Task: estimate the GLLB-SC result for Bi2S2ICl (Pmn21, no. 31) (remark: doubtful).
Answer: CBM effective mass 0.46 m_e

Q: What does GLLB-SC give for Ge2SSe (P21/m, no. 11)?
A: The CBM effective mass is 0.28 m_e.

Task: estimate the DFT (LDA) result for SnGeSSe (Pmc21, no. 26).
Answer: CBM effective mass 0.30 m_e

Q: What does DFT-r2SCAN give for Cd2YBiO4Br2 (Pm) (remark: doubtful)?
A: The CBM effective mass is 1.07 m_e.

Task: estimate the PBE+D3(BJ) result for K4ZnCd3O6 (P1, no. 1).
Answer: CBM effective mass 0.21 m_e

Q: What does DFT-PBEsol give for ScNbO4 (I41/a, no. 88)?
A: The CBM effective mass is 2.01 m_e.

Task: estimate the PBE+D3(BJ) result for an isolated sheet of InSe (R3m, no. 160) (layer count 3).
Answer: CBM effective mass 0.14 m_e

Task: estimate the DFT-PBE result for Sc5Ga3O12 (R3, no. 146).
Answer: CBM effective mass 0.58 m_e

Task: estimate the DFT-PBE result for an isolated sheet of WMoTe4 (C2/m, no. 12) (layer count 3) (remark: doubtful).
Answer: CBM effective mass 0.48 m_e

Q: What does PBEsol+D3(BJ) give for an isolated sheet of 2H-CdI2 (layer count 4)?
A: The CBM effective mass is 0.40 m_e.

Q: What does DFT (LDA) give for CsKNaAlH6 (F-43m, no. 216)?
A: The CBM effective mass is 0.62 m_e.

Q: What does rVV10 give for a sheet of WMoO6 (Pmn21) (3 layers)?
A: The CBM effective mass is 0.55 m_e.

Q: What does DFT-PBEsol give for La4Sc3InO12 (P-1)?
A: The CBM effective mass is 1.88 m_e.

Q: What does DFT-PBE give for Al5SbP3As (P1, no. 1) (remark: doubtful)?
A: The CBM effective mass is 0.32 m_e.

Task: estimate the r²SCAN+rVV10 result for W2MoS3Se3 (Cm, no. 8) (remark: doubtful).
Answer: CBM effective mass 0.54 m_e

Task: estimate the DFT-PBEsol result for Hf3Zr3N6SO2 (Cm, no. 8).
Answer: CBM effective mass 1.27 m_e